With r²SCAN-L, we obtain for tetragonal PrRuSi in P4/nmm (using the PrNiSi cell parameters) (remark: 4f levels left out) a theoretical band gap of 0.00 eV.